crystal & space group & method & result \\
\hline
Y4CoSe2S & P2/m & r2SCAN & Y-4d N(E_F) per eV per Y atom 0.33; Co-3d N(E_F) per eV per Co atom 0.16; Se-4p N(E_F) per eV per Se atom 0.032; S-3p N(E_F) per eV per S atom 0.030 \\
Cs2CuPdCl6 & I4/mmm & r2SCAN+rVV10 & site-resolved magnetic moment (Pd) 0.38 μB \\
Rb3CaHg2Cl9 & P-3m1 & r2SCAN+rVV10 & avg. Bader charge (Rb) 0.90 e; avg. Bader charge (Ca) 1.57 e; avg. Bader charge (Hg) 0.98 e; avg. Bader charge (Cl) -0.69 e \\
CsNa2BS3 & Pmmn & r2SCAN+rVV10 & hole effective mass along [100] 0.76 mₑ; hole effective mass along the c axis 1.1 mₑ; effective hole mass parallel to b 9.7 mₑ \\